Simulation summary

With HSE06 (partly with r2SCAN force constants) + T-matrix and Boltzmann transport, we obtain for Ru_Ga in alpha-GaN (charge state +1, free-carrier scattering neglected, defect concentration 1 × 10²⁰ cm⁻³) (remark: the same calculation in r2SCAN missed its lab check on dopants that give free carriers; from a small supercell, whose images affect the defect strongly) a mean inverse phonon lifetime at 1 THz from the defect mass difference alone of 0.0091 ns⁻¹, a mean inverse phonon lifetime at 1.5 THz from the defect mass difference alone of 0.050 ns⁻¹, a mean inverse phonon lifetime at 2 THz from the defect mass difference alone of 0.18 ns⁻¹, a mean inverse phonon lifetime at 3 THz from the defect mass difference alone of 1.4 ns⁻¹, a mean inverse phonon lifetime at 4 THz from the defect mass difference alone of 12 ns⁻¹ and a mean inverse phonon lifetime at 6 THz from the defect mass difference alone of 14 ns⁻¹.

With HSE06-D3(BJ)//r2SCAN+rVV10, we obtain for the etch step (*N)2(*NH)SiF + H2O(g) → (*N)(*NH)SiF(OH) + *NH (H2O breaking the Si-N back bond (to *N)) on β-Si3N4(0001) with 6.0 NH2 and 6.0 NH per nm² (1.50 nm² cell) (remark: not checked against measurements) an adsorption energy before reaction (negative if bound) of -0.41 eV, a product energy with respect to the separated reactants of 0.45 eV and a ΔE_rxn (separated reactants → product, most favourable site found) of -0.04 eV.

With r2SCAN meta-GGA, we obtain for the (501)[010] symmetrical tilt grain boundary in C11b WSi2 (remark: not checked against measurements) a work of separation relative to the crystal's relaxed free surfaces of 4.01 J m-2 and a work of separation of the perfect crystal along the grain boundary planes of 5.58 J m-2.

Calculations on XeF2 adsorbed on hydroxylated wurtzite ZnO(10-10), with 3.0 terminal OH, 3.0 bridging OH and 3.0 H2O per nm² (associative (non-dissociative) adsorption at 0.75 nm⁻²) with RPBE-D3//r2SCAN+rVV10 (remark: not checked against measurements; at best metastable, as a reacted form is lower in r2SCAN+rVV10) yield an adsorption energy, defined as E(adsorbate/surface) − E(surface) − E(free adsorbate) of -0.36 eV.